Simulation summary

[r²SCAN shifted to the HSE06 gap with spin–orbit coupling] PbSe [Cmcm]: theoretical E_onset − E_g = 0.06 eV, absorption threshold for vertical transitions at α = 10 μm⁻¹ = 1.37 eV, coefficient of direct absorption for 589 nm light = 37 per μm, η_max of an ideal 0.5 μm thick solar cell (direct transitions only) = 26.1 %
[r²SCAN+U+rVV10 shifted to the HSE06 gap] rozenite (FeSO4·4H2O): absorption threshold for vertical transitions at α = 1 μm⁻¹ = 6.66 eV, theoretical E_onset − E_g = 2.30 eV, absorption threshold for vertical transitions at α = 10 μm⁻¹ = 7.71 eV, coefficient of direct absorption for 589 nm light = 0.00 per μm, η_max of an ideal 0.5 μm thick solar cell (direct transitions only) = 0.0 %
[r²SCAN] YPdSn2 [P4/nmm]: imaginary part of the interband dielectric function at 3 eV = 8.4, imaginary part of the interband dielectric function at 5 eV = 6.1
[r²SCAN] ordered SrCu2Ge1.5Si0.5 [P-4m2] (remark: metallic, and in good metals electrons carry most of the heat): K/μ = 1.95, longitudinal sound velocity = 4.72 km/s, transverse wave speed c_T = 2.60 km/s, average acoustic velocity = 2.90 km/s, Debye temp. = 329 K, minimum phonon thermal conductivity = 0.80 W/m·K
[r²SCAN+U] BaFeH2P3O11 [P1]: average atomic basin volume of barium from Bader analysis = 24.5 Å3, average atomic basin volume of iron from Bader analysis = 7.5 Å3, average atomic basin volume of hydrogen from Bader analysis = 1.3 Å3, average atomic basin volume of phosphorus from Bader analysis = 2.8 Å3, average atomic basin volume of oxygen from Bader analysis = 15.4 Å3
[r²SCAN+U] CaMg14MnO16 [Pmmm]: theoretical energy gap = 2.80 eV
[r²SCAN] KScO2 [P63/mmc]: hull distance = 0.0 meV/atom, cohesion energy = 5.66 eV atom⁻¹, volumetric mass density = 3.54 g cm⁻³ [measured: KScO2 (α-NaFeO2 type, R-3m): density 3.46 g/cm³ (powder)]
[r²SCAN] TaMnP [P-62m]: mean net atomic charge of Ta from Bader analysis = 1.23 e, mean net atomic charge of Mn from Bader analysis = 0.33 e, mean net atomic charge of P from Bader analysis = -1.56 e
[r²SCAN] MgNiRhSn [F-43m]: electron occupation of the 3d subshell per nickel atom = 9.1, occupied Ni 3d band center relative to the Fermi level = -1.84 eV, electron occupation of the 4d subshell per rhodium atom = 8.7, occupied Rh 4d band center relative to the Fermi level = -2.70 eV, electron occupation of the 5s subshell per tin atom = 1.4, occupied Sn 5s band center relative to the Fermi level = -8.73 eV
[r²SCAN] Mg6Ga3Sn [P21/c]: ρλ figure of merit along the worst transport axis = 41.9 ×10⁻¹⁶ Ω m²
[r²SCAN] Y2Pd2Zn15 [R-3m]: volume per atom = 15.5 Å³/atom
[r²SCAN] Hf6NbIn5 [Cmmm]: spectral reflectance R(λ) at 450 nm = 51 %, spectral reflectance R(λ) at 550 nm = 52 %, spectral reflectance R(λ) at 633 nm = 52 %, spectral reflectance R(λ) at 650 nm = 52 %